First-principles data

formula  symmetry  case  method  remark  result
In3NaP2Se2  P-4m2  -  r2SCAN meta-GGA  -  formation enthalpy -0.68 eV per atom
RhNbTa2  P4/mmm  -  r2SCAN meta-GGA  -  volume per atom 16.7 Å^3/atom
GeSnO4  Pmmm  -  PET-MAD-S 1.6 (machine-learned potential)  -  Tr(κ_L)/3 at 300 K 15.81 W m-1 K-1; isotopically pure lattice thermal conductivity κ_pure at 300 K, averaged over x, y and z 16.34 W m-1 K-1
Hg3Cd3S2Se4  P1  -  optB88-vdW  -  formation enthalpy -0.49 eV per atom
Ta2TiZrSi2  P4mm  -  WC  doubtful: it includes the strain energy of another functional's geometry  formation enthalpy -0.62 eV per atom
CoIrZrMg  F-43m  +3% biaxial strain in the (110) plane, other dimensions held  WC  -  calculated bandgap energy 0.00 eV
NbCo2Cu  Fm-3m  on the lattice of NbCo2Al  DFT (PBEsol)  -  electronic DOS in a window of about ±0.2 eV centered on the Fermi energy 0.423 states/eV per atom; ⟨v_F⟩ 3.250 10⁵ m/s; largest on-site spin moment 0.000 Bohr magnetons
Zn2Hg2CdSe5  R3m  on the lattice of CdHg2Zn2S5  Stillinger-Weber (force field)  without LO-TO splitting  highest optical phonon frequency at Γ 355 1/cm